We ran BEEF-vdW on Cs3BiO4 (space group Imm2, No. 44) (remark: doubtful) and found that its harmonic average of the effective mass of holes over crystal directions is 5.596 m_e.
When Mg6GeO8 (space group Fm-3m, No. 225) (under biaxial strain of -1.6% in the (001) plane) is calculated with DFT-r2SCAN, the harmonic average of the effective mass of holes over crystal directions is 1.293 m_e, the strain energy is 5.483 meV per atom and the mean biaxial stress (tension positive) is -5.513 GPa.
We ran DFT-r2SCAN on sodium thiophosphate (Na3PS4) (space group Pmn21, No. 31) (in the Na3PSe4 lattice) (remark: doubtful) and found that its harmonic average of the effective mass of holes over crystal directions is 2.958 m_e.
We ran DFT-PBEsol on Na2AuGaF6 (space group C2/m, No. 12) (in the Ag2AuGaF6 lattice) (remark: doubtful) and found that its harmonic average of the effective mass of holes over crystal directions is 4.289 m_e.
We ran MS0 on Cs4CdSc2Cl12 (space group R-3m) (remark: doubtful) and found that its harmonic average of the effective mass of holes over crystal directions is 2.080 m_e.
We ran WC on Mg2RuH6 (space group Fm-3m) (at 3 GPa) (remark: doubtful) and found that its harmonic average of the effective mass of holes over crystal directions is 8.370 m_e.
When C24H14N2O2Se2 (space group P21/c, No. 14) is calculated with r²SCAN+D3(BJ) (remark: doubtful: two programs disagree under rVV10), the harmonic average of the effective mass of holes over crystal directions is 3.491 m_e.
When ZnN6 (space group C2, No. 5) is calculated with optPBE-vdW, the harmonic average of the effective mass of holes over crystal directions is 1.991 m_e.